At the r2SCAN+rVV10 level, Ir(100) + 3.4 O/nm² (adsorbed on the bare surface) (1.18 nm² slab cell) (remark: from a provisional projection) shows a mean ICOHP for O-Ir pairs where the added O binds to 2 Ir of -4.92 eV and a mean ICOBI per O–Ir bond, added O with 2 Ir neighbors of 0.62.